[r2SCAN] MnP-type palladium monosilicide(100) surface, 5.6 Å film (remark: doubtful: it includes the strain energy of another functional's geometry): surface energy = 1.62 J/m2